Calculated properties

Crystal & Space group & Method & Volume [Å³ per atom] \\
\hline
Pb6Cu2S7 & R-3 & r²SCAN & 24.4 \\
Li3FeAl2O6 & Pna2_1 & r2SCAN+U & 10.4 \\